DFT results

| crystal | space group | theory | remark | ω_max(Γ) [cm^-1] |
|---|---|---|---|---|
| NaLiGa2Se4 | I-4 | DFT-PBEsol | without LO-TO splitting | 273 |
| In2Al3As5 | I-4m2 | DFT (r2SCAN) | without LO-TO splitting | 375 |